Compound & Symmetry & Method & Remark & Maximum zone-center phonon frequency (no LO-TO splitting) [cm^-1] \\
\hline
Cr4Zn2CS & P-3m1 & PBEsol & not the ground state; without LO-TO splitting & 743 \\
orthorhombic AgPdRhZr & Pmmm & PBEsol & without LO-TO splitting & 214 \\
tetragonal GaPd$_{2}$ & I4/mcm & PBEsol & without LO-TO splitting & 288 \\
CuCdZn5O7 & R3m & MACE-MPA-0 (machine-learned potential) & without LO-TO splitting & 514 \\
trigonal Zn$_{3}$Mg$_{3}$Se$_{5}$Te & P3m1 & PET-OMat-S+D3(BJ) (machine-learned potential) & without LO-TO splitting & 326 \\
monoclinic V$_{2}$CdSe$_{4}$ & C2/m & PET-OMat-S (machine-learned potential) & without LO-TO splitting & 330 \\
TiPdSi & P4/nmm & PBEsol & without LO-TO splitting & 370 \\
orthorhombic NiIr$_{5}$ & Cmmm & SevenNet-l3i5 (machine-learned potential) & without LO-TO splitting & 208 \\